gas-phase abstraction Rh(EtCp)(chd) + OH → Rh(cyclo[CH2CHCHCHCHCH])(EtCp) + H2O, chd: 1,3-cyclohexadiene | ωB97M-V//ωB97X-D3(BJ) (remark: this method missed its lab check on transition metals' reaction enthalpies) | reaction enthalpy at 298 K -152.6 kJ/mol | Gibbs energy of reaction at 100 °C and 1 bar -158.8 kJ/mol | Gibbs energy of reaction at 200 °C and 1 bar -160.4 kJ/mol | Gibbs energy of reaction at 300 °C and 1 bar -162.1 kJ/mol | Gibbs energy of reaction at 400 °C and 1 bar -163.6 kJ/mol
Rh (space group Fm-3m), randomly placed Pt atoms on Rh sites, 25.0 per 100 lattice sites | PBEsol | density 15.1 g/cm³ | volume change from the perfect crystal with as many sites (uncertain by 0.5 points or more) 3.0 %